Calculations on the reaction Cl* + H* → HCl(g) (recombinative desorption) at two bonded surface atoms (Si-Cl and Si-H) on otherwise hydrogen-covered silicon (110) surface (surface supercell of 1.25 nm²) with rev-vdW-DF2//r2SCAN+rVV10 (remark: r2SCAN+rVV10 missed its lab check on barriers) yield an activation energy E_a of 2.58 eV, an E_b,rev referenced to the adsorbed products of 0.01 eV and an effective energy barrier including the desorption step (largest climb from any state to any later state) of 2.85 eV.
With optB88-vdW//r2SCAN+rVV10, we obtain for the reaction Mo(cht)(CO)3 → Mo(cht)(CO)2* + CO (Mo(cht)(CO)3 = tricarbonyl(cycloheptatriene)molybdenum) on methylated amorphous SiO2 (a model of SiOCH), with 2.8 Si-CH3 and 1.4 OH per nm² (1.45 nm² cell) (remark: r2SCAN+rVV10 missed its lab check on barriers; one patch of a glass that a learned potential made; the slab may have a lower form) an E_a from the adsorbed state of 1.75 eV and an energy of the transition state with respect to the separated reactants of 0.75 eV.